Calculated properties

## Ta2Mo3 intermetallic (R-3m)
r2SCAN results
lowest optical phonon at the zone centre (negative if imaginary): 153.8 cm⁻¹

## AlB2-type YB2, -1% uniaxial strain along [11-20]
r2SCAN results
lowest optical phonon at the zone centre (negative if imaginary): 351.7 cm⁻¹
electron-phonon coupling constant λ: 0.415
electrons' mean free path at 300 K: 9.841 nm

## antifluorite Rb2S (Fm-3m), +2.4% biaxial strain in the (110) plane
PBEsol results
lowest optical phonon at the zone centre (negative if imaginary): 77.83 cm⁻¹

## zirconium niobium molybdenum carbide (ZrNbMoC2) (R3m)
PBEsol results
lowest optical phonon at the zone centre (negative if imaginary): 130.4 cm⁻¹
resistivity from phonons at 300 K (in the basal plane): 23.86 μΩ cm
resistivity from phonons at 300 K (along c): 24.73 μΩ cm
electron-phonon coupling constant λ: 0.350
electrons' mean free path at 300 K: 7.741 nm